Simulation summary

Calculations on Ca₂Au₃In₄Si₂ (Cmmm) with r2SCAN meta-GGA yield a C44 of 28.8 GPa, a C55 of 28.8 GPa and a C66 of 34.0 GPa.

Calculations on C₁₃H₉ClO₂ (P-1) with r²SCAN+rVV10 yield a C11 of 18.0 GPa, a C12 of 5.8 GPa, a C13 of 9.0 GPa, a C22 of 26.5 GPa, a C23 of 10.2 GPa and a C33 of 15.0 GPa.

With r2SCAN meta-GGA, we obtain for Pb₂GeF₈ (C2/m) (remark: elastically unstable) a C11 of 88.6 GPa, a C12 of 29.2 GPa, a C13 of 43.6 GPa, a C22 of 122 GPa, a C23 of 29.5 GPa and a C33 of 81.5 GPa.

With r2SCAN meta-GGA, we obtain for Sc₂Hf₂Sn₂N (I4/mmm) a C11 of 200 GPa, a C12 of 75.8 GPa, a C13 of 53.6 GPa, a C33 of 196 GPa, a C44 of 28.1 GPa and a C66 of 54.9 GPa.